Simulation summary

We ran r2SCAN+rVV10 on a free-standing 2D crystal of Mg2MnI6 (P-31m, No. 162) (1-layer-thick film) and found that its ionization energy is 6.3 eV.

When a (001)-oriented TeSe surface (P212121, No. 19) (slab thickness = 5.6 Å) is calculated with HSE12s (remark: doubtful: this k-mesh is coarse for a metal), the ionization energy is 5.0 eV.

When a free-standing 2D crystal of ordered Hf0.5Zr0.5SSe (Pm, No. 6) (N = 2 layers) is calculated with vdW-DF3-opt2, the ionization energy is 6.0 eV.

When a (100)-oriented InAl2As3 surface (Pmn21, No. 31) (slab thickness = 6.2 Å) is calculated with r2SCAN+D3(BJ)-ATM, the ionization energy is 5.5 eV.

We ran N12-SX on the (100) surface of BaCuSF (P4/nmm) (16.1 Å film) and found that its ionization energy is 3.8 eV.

When a (110)-oriented Ca2CdAsBi surface (Cmc21, No. 36) (slab thickness = 8.6 Å) is calculated with DFT-r2SCAN, the ionization energy is 3.2 eV.

When the (100) surface of BaCaCdPAs (Cmc21) (8.7 Å film) is calculated with BEEF-vdW, the ionization energy is 3.9 eV.

We ran DFT-r2SCAN on a (001) slab of germanium(IV) oxide (t ≈ 10 Å, outermost O atoms replaced with Te) and found that its ionization energy is 5.7 eV.